Computed values

- SnO$_2$:Hf (P42/mnm, 4.17% of the Sn sublattice, [Hf] = 1.1×10²¹ cm⁻³), periodic array of neutral dopants, at the undoped r2SCAN lattice, no spin-orbit coupling: HSE06 on r2SCAN geometries (remark: not checked against measurements) dopant scattering potential for electrons (rms matrix element times cell volume, between states 0.65 Å⁻¹ apart and 1.50 eV from the band edge) 66 eV Å³
- gaseous FeCl2(CO)3, name: tricarbonyldichloroiron: ωB97M-V without VV10//ωB97X-D3(BJ) (remark: not checked against measurements; a ground state's spin is unsure) mean static electronic polarizability 14.6 Å³
- aminated monoclinic HfO$_2$(001) (3.8 bridging NH$_2$/nm², 3.8 bridging OH/nm²) after adsorption of 0.9 HF/nm², 1.05 nm² cell: r2SCAN+rVV10 (remark: a rebuilt layer, which a real surface needn't reach; the starting surface has a lower form) number of broken back bonds in the cell 3
- bare Mo(110) surface, reaction Mo(PhEt)2 → C16H19Mo* + H* (by C-H scission; Mo(PhEt)2 = bis(ethylbenzene)molybdenum) at a full inhibitor layer of 3-hexyne (bound by hexyne → C6H9* + ½ H2; 3.3 per nm²), 1.54 nm² cell: r2SCAN+rVV10 (remark: not checked against measurements; a structure isn't fully relaxed) transition-state energy (relative to the separated reactants) 1.32 eV, shift of the transition-state energy by the inhibitor (inhibited less uninhibited surface, each at its best site) 4.85 eV, reaction energy (from the separated reactants to the adsorbed products) 0.40 eV
- H$_3$PO$_4$-mediated splitting of the Hf–O bond in the HfF$_3$-OSi(OH)$_3$ cluster model of hafnium silicate in aqueous media, 3 further explicit waters, etchant at 1 mol/L, a path on which the metal first binds the new group: ωB97M-V/C-PCM//B3LYP-D4 (remark: this method missed its lab check; the change with temperature is unreliable; rough, as its top isn't a saddle; the metal has fewer neighbors than in many solids, so may react far more easily than its film; the metal may hold too few waters; ωB97M-V's barriers on metals are below measured ones; forms with a further bridge, which can be much lower, were left out) log10 of the Eyring rate per bond in s⁻¹ (80 °C, 1 mol/L of etchant) -1.4, log10 of the Eyring rate per bond in s⁻¹ (160 °C, 1 mol/L of etchant) 1.2
- the reaction WBr5* + Al* → WBr4* + AlBr* on W(110): rev-vdW-DF2 (remark: this method missed its lab check; the saddle has no imaginary mode on a rigid slab; close to its periodic image, so may depend on the cell's size; a lower minimum lies just before the saddle; further bonds break past the saddle; the top lies below the separated reactants or products) activation barrier from the separately adsorbed reactants -0.18 eV
- amorphous Al$_2$O$_3$/amorphous SiO$_2$ heterostructure, mean line of the regular O atoms inside the amorphous SiO2 in a stack: PBEsol ΔSCF on HSE06 geometries (remark: one small model of the interface; includes this model's interface dipole) core-level O 1s binding-energy shift (relative to the mean line inside the amorphous Al2O3) 0.68 eV
- electron-induced dipolar dissociation of gaseous HfCl$_4$(CO) into Cl⁻ and HfCl$_3$(CO)⁺: ωB97M-V//ωB97X-D3(BJ) (remark: not checked against measurements) thermochemical threshold energy at 0 K 8.26 eV
- gallium arsenide in F$\bar{4}$3m, #216, substitutional Cu on the Ga site at the As-core 90° Shockley partial, Burgers vector 1/6⟨112⟩, line along ⟨110⟩, glide plane (111), core structure: glide set, with the double-period reconstruction, one defect per 16.0 Å of line: dielectric-dependent r2SCAN hybrid on r2SCAN geometries (remark: the same calculation in r2SCAN missed its lab check in Si; includes the potential of a charged line, which depends on the cell) binding energy to the dislocation (positive if they attract, charge -2) 1.17 eV
- amorphous 1:1:2 indium-gallium-zinc oxide, O atom (bonded to 1 Ga and 2 Zn; 2.96 Å from the defect) at an O vacancy holding one H (charge -1; as H on metal; the missing O was bonded to 1 Ga and 2 Zn; nearest metals Ga at 1.8 Å, Zn at 2.0 Å, Zn at 2.6 Å, Zn at 3.2 Å and Zn at 3.7 Å): r2SCAN meta-GGA (remark: not checked against measurements; a learned potential made the glass; it may ionize in a larger cell; metals trap two of the electrons, and in HSE06 such forms are almost never as stable as charge +1; includes a lasting rearrangement of the glass; without the cell's charged background, about 0.2 eV higher per unit of positive charge; with the core hole its sign may differ) initial-state O 1s binding-energy shift (relative to its element's mean in the defect-free film) 0.20 eV, initial-state O 1s binding-energy shift (relative to the same atom without the defect) 0.15 eV
- 1T-HfS$_2$-monolayer-supported Co5 cluster, lowest form found, unreacted with the surface: rev-vdW-DF2 (remark: the same calculation in r2SCAN+rVV10 missed its lab check; rests on an intact structure that is metastable against reacting with the surface; the program warned about an electronic state; the flat form isn't level) binding energy per atom against isolated adatoms (positive if bound) -0.06 eV, energy to detach one atom as an isolated adatom -0.15 eV, energy per atom relative to the bulk metal 1.24 eV, binding energy per atom against free atoms (positive if bound) 3.93 eV, energy to split into adsorbed clusters of 3 and 2 atoms -0.03 eV
- V_O filled by one H in low-density amorphous InGaZnO$_4$ (mass density 4.75 g/cm³), charge 0, with H bonded to Zn at 1.68 Å, In at 2.13 Å, and 2.69 Å from the nearest O: r2SCAN meta-GGA (remark: a learned potential made the glass) Bader charge of H -0.46 e